| crystal | symmetry | system | functional | calculated band gap [eV] |
|---|---|---|---|---|
| InAl3N3P | Amm2 | - | HISS | 0.00 |
| RbLiS | P-6m2, #187 | on the lattice of RbLiSe | HSE06 hybrid DFT | 3.21 |
| ScGaAlN3 | I4mm, #107 | at 2.5 GPa | DFT-LDA | 0.62 |
| monoclinic AlNbO4 | C2/m | - | HSE06 hybrid DFT | 5.12 |